First-principles data

DFT (r2SCAN) predicts that monoclinic CuAu7 [C2/m] has a total magnetic moment per atom of 0.0 μ_B/atom.

r2SCAN+rVV10 predicts that monoclinic BeGeF4 [P21/m] has an E_exf per unit area of 19.1 meV/Å².